compound, symmetry, system, method, "E_form (5 nm NP, MLFF-only slab relaxation) [eV per atom]"
Ti2InB2, No. 187, face: (0 0 1), "r²SCAN, with faces that PET-OMat relaxed and DFT didn't", -0.617
Y2CdO4, Fd-3m, -, "r²SCAN, with faces that PET-OMat relaxed and DFT didn't", -2.918
NbGeSb, No. 129, -, "r²SCAN, with faces that PET-OMat relaxed and DFT didn't", -0.202
EuBe2As2, No. 164, face: (0 0 1), "r²SCAN+rVV10, with faces that PET-OMat relaxed and DFT didn't", -0.702
K3Zn2F7, No. 139, -, "r²SCAN, with faces that PET-OMat relaxed and DFT didn't", -2.823
B2 thorium monotelluride, -, face: (1 0 0), "r²SCAN, with faces that PET-OMat relaxed and DFT didn't", -1.090
β-LiPb, -, -, "r²SCAN+rVV10, with faces that PET-OMat relaxed and DFT didn't", -0.238
AgRhF4, No. 14, -, "r²SCAN, with faces that PET-OMat relaxed and DFT didn't", -1.556
Gd2CuO4 (gadolinium copper oxide), No. 139, -, "r²SCAN, with faces that PET-OMat relaxed and DFT didn't", -2.782
Gd2Fe2I, No. 187, face: (0 0 1), "r²SCAN, with faces that PET-OMat relaxed and DFT didn't", -0.376
ScAlF6, R-3, -, "PBEsol, with faces that PET-OMat relaxed and DFT didn't", -3.693
AcPaO4, No. 88, -, "r²SCAN, with faces that PET-OMat relaxed and DFT didn't", -3.822
LiYS2, No. 164, face: (0 0 1), "r²SCAN+rVV10, with faces that PET-OMat relaxed and DFT didn't", -2.002
UMg2Rh2, No. 139, face: (0 0 1), "r²SCAN, with faces that PET-OMat relaxed and DFT didn't", -0.357
Zr2N2Te, P-3m1, -, "r²SCAN, with faces that PET-OMat relaxed and DFT didn't", -1.559
PtRhF5, No. 15, face: (1 0 0), "r²SCAN, with faces that PET-OMat relaxed and DFT didn't", -1.431
BaBi2O6, No. 162, face: (0 0 1), "r²SCAN, with faces that PET-OMat relaxed and DFT didn't", -1.414
SrZnOS (strontium zinc oxysulfide), No. 186, -, "r²SCAN, with faces that PET-OMat relaxed and DFT didn't", -1.954
B2 YZn, No. 221, -, "r²SCAN+rVV10, with faces that PET-OMat relaxed and DFT didn't", -0.220
double perovskite Ba2YSbO6, -, -, "r²SCAN, with faces that PET-OMat relaxed and DFT didn't", -2.827